Calculated properties

crystal; symmetry; case; method; result
K2AmCl8; C2/m, No. 12; -; r2SCAN+rVV10; "electron density of states mass 14 m_e; effective density of conduction states at 300 K 1.3e+21 per cm³; distance to the next conduction band of its spin 0.00 eV; distance to the conduction bottom of the other spin 2.18 eV; hole mass 4.6 m_e; hole density of states mass 6.5 m_e"
NaEuAsS4; Ama2, No. 40; Mössbauer hyperfine parameters of 151Eu; DFT (r2SCAN); "isomer shift against EuF3 (Eu) -11.8 mm/s; quadrupole coupling (Eu) -14.54 mm/s; field gradient Vzz (Eu) -11.6 ×10²¹ V/m²; field gradient's asymmetry (Eu) 0.16"
RbKPuCl6; Cc, No. 9; -; r2SCAN+U; site moments (Pu) 3.86 μB
C6H24B2CrN2; C2/c, No. 15; -; r2SCAN+rVV10; electron effective mass 9.50 m_e